Computed values

crystal, space group, theory, result
monoclinic BaIrSn, C2/m, DFT (r2SCAN), barium electric field gradient (V_zz) -8.67 ×10²¹ V/m²; Ba quadrupolar asymmetry parameter η_Q 0.12; absolute value of the nuclear quadrupole coupling constant of barium 49.5 MHz; highest nuclear quadrupole resonance frequency of barium 24.8 MHz; tin electric field gradient (V_zz) 19.7 ×10²¹ V/m²; Sn quadrupolar asymmetry parameter η_Q 0.69
hexagonal ZrAgZn, P6_3/mmc, DFT (r2SCAN), zinc electric field gradient (V_zz) 5.25 ×10²¹ V/m²; Zn quadrupolar asymmetry parameter η_Q 0.00; absolute value of the nuclear quadrupole coupling constant of zinc 15.5 MHz; highest nuclear quadrupole resonance frequency of zinc 4.65 MHz
tetragonal Pd5SbTe, P4/mmm, DFT (r2SCAN), antimony electric field gradient (V_zz) -4.05 ×10²¹ V/m²; Sb quadrupolar asymmetry parameter η_Q 0.00; absolute value of the nuclear quadrupole coupling constant of antimony 53.2 MHz; highest nuclear quadrupole resonance frequency of antimony 16.0 MHz; tellurium electric field gradient (V_zz) 12.5 ×10²¹ V/m²; Te quadrupolar asymmetry parameter η_Q 0.00
CoRh6Ga, C2/m, DFT (r2SCAN), cobalt electric field gradient (V_zz) 3.52 ×10²¹ V/m²; Co quadrupolar asymmetry parameter η_Q 0.06; absolute value of the nuclear quadrupole coupling constant of cobalt 35.8 MHz; highest nuclear quadrupole resonance frequency of cobalt 7.67 MHz; gallium electric field gradient (V_zz) -0.69 ×10²¹ V/m²; Ga quadrupolar asymmetry parameter η_Q 0.54
rhombohedral indium sulphide, R-3, DFT (r2SCAN), sulfur electric field gradient (V_zz) -5.85 ×10²¹ V/m²; S quadrupolar asymmetry parameter η_Q 0.59; absolute value of the nuclear quadrupole coupling constant of sulfur 9.82 MHz; highest nuclear quadrupole resonance frequency of sulfur 5.19 MHz
monoclinic VCrPt3, C2/c, DFT (r2SCAN), vanadium electric field gradient (V_zz) 2.08 ×10²¹ V/m²; V quadrupolar asymmetry parameter η_Q 0.25; absolute value of the nuclear quadrupole coupling constant of vanadium 2.61 MHz; highest nuclear quadrupole resonance frequency of vanadium 0.556 MHz; chromium electric field gradient (V_zz) -0.97 ×10²¹ V/m²; Cr quadrupolar asymmetry parameter η_Q 0.76
MoPd2Si3, Pmc21, DFT (r2SCAN), molybdenum electric field gradient (V_zz) -2.37 ×10²¹ V/m²; Mo quadrupolar asymmetry parameter η_Q 0.01; absolute value of the nuclear quadrupole coupling constant of molybdenum 1.26 MHz; highest nuclear quadrupole resonance frequency of molybdenum 0.377 MHz
trigonal CaPtTeO6, P312, DFT (r2SCAN), oxygen electric field gradient (V_zz) -13.4 ×10²¹ V/m²; O quadrupolar asymmetry parameter η_Q 0.60; absolute value of the nuclear quadrupole coupling constant of oxygen 8.32 MHz; highest nuclear quadrupole resonance frequency of oxygen 2.35 MHz
tetragonal HfTa4Nb3, P4/mmm, DFT (r2SCAN), hafnium electric field gradient (V_zz) -2.29 ×10²¹ V/m²; Hf quadrupolar asymmetry parameter η_Q 0.00; absolute value of the nuclear quadrupole coupling constant of hafnium 186 MHz; highest nuclear quadrupole resonance frequency of hafnium 39.9 MHz; tantalum electric field gradient (V_zz) -5.05 ×10²¹ V/m²; Ta quadrupolar asymmetry parameter η_Q 0.40
rhombohedral Na2GaPuBr6, R3, r2SCAN+U, gallium electric field gradient (V_zz) 0.57 ×10²¹ V/m²; Ga quadrupolar asymmetry parameter η_Q 0.32; absolute value of the nuclear quadrupole coupling constant of gallium 2.36 MHz; highest nuclear quadrupole resonance frequency of gallium 1.20 MHz
YbPtAl, Pnma, DFT (r2SCAN), aluminum electric field gradient (V_zz) -1.25 ×10²¹ V/m²; Al quadrupolar asymmetry parameter η_Q 0.20; absolute value of the nuclear quadrupole coupling constant of aluminum 4.42 MHz; highest nuclear quadrupole resonance frequency of aluminum 1.31 MHz
orthorhombic Na4Ba3As4, Immm, r2SCAN+rVV10, sodium electric field gradient (V_zz) -0.40 ×10²¹ V/m²; Na quadrupolar asymmetry parameter η_Q 0.90; absolute value of the nuclear quadrupole coupling constant of sodium 1.01 MHz; highest nuclear quadrupole resonance frequency of sodium 0.569 MHz
monoclinic KSrMnI5, C2/c, r2SCAN+U+rVV10, potassium electric field gradient (V_zz) 1.61 ×10²¹ V/m²; K quadrupolar asymmetry parameter η_Q 0.31; absolute value of the nuclear quadrupole coupling constant of potassium 2.35 MHz; highest nuclear quadrupole resonance frequency of potassium 1.19 MHz; strontium electric field gradient (V_zz) -4.30 ×10²¹ V/m²; Sr quadrupolar asymmetry parameter η_Q 0.33
orthorhombic diphosphoryl tetrafluoride, Pcca, r2SCAN+rVV10, phosphorus electric field gradient (V_zz) -7.66 ×10²¹ V/m²; P quadrupolar asymmetry parameter η_Q 0.09
tetragonal Tl5I4Cl, I4, r2SCAN+rVV10, iodine electric field gradient (V_zz) 2.80 ×10²¹ V/m²; I quadrupolar asymmetry parameter η_Q 0.81; absolute value of the nuclear quadrupole coupling constant of iodine 46.5 MHz; highest nuclear quadrupole resonance frequency of iodine 12.7 MHz; chlorine electric field gradient (V_zz) 0.32 ×10²¹ V/m²; Cl quadrupolar asymmetry parameter η_Q 0.00
orthorhombic Ba2ZnSnSe5, Cmc2_1, r2SCAN+rVV10, zinc electric field gradient (V_zz) 5.48 ×10²¹ V/m²; Zn quadrupolar asymmetry parameter η_Q 0.55; absolute value of the nuclear quadrupole coupling constant of zinc 16.2 MHz; highest nuclear quadrupole resonance frequency of zinc 4.60 MHz; tin electric field gradient (V_zz) -10.1 ×10²¹ V/m²; Sn quadrupolar asymmetry parameter η_Q 0.25